| formula | case | functional | remark | log10 of the rate constant of crossing the barrier in s⁻¹ (400 °C) | log10 of the rate constant of crossing the barrier in s⁻¹ (600 °C) | log10 of the rate constant of crossing the barrier in s⁻¹ (800 °C) | log10 of the rate constant of crossing the barrier in s⁻¹ (1000 °C) |
|---|---|---|---|---|---|---|---|
| Si(001)-(2×1), bare except at the reaction site | reaction Si2H5* → SiH(SiH3)* + H* (decomposition of an adsorbed fragment; the group's H moves to a surface Si atom that is two bonds from its site, and its Si atom bonds to a surface Si atom that is two bonds from its site) at the two atoms of one dimer (Si-Si2H5 and Si-H), 2.36 nm² cell | transition-state theory on HSE06-D3(BJ)//r2SCAN+rVV10 | r2SCAN+rVV10 missed its lab check on barriers; a bare dimer is flat rather than buckled in some state; a lower path may exist; its electronic state is in doubt; other bonds change too | 5.5 | 7.5 | 8.8 | 9.6 |